When Ti7Mn2Cu3O2 (Imma) is calculated with DFT-r2SCAN, the shear modulus is 92 GPa and the Young's modulus is 230 GPa.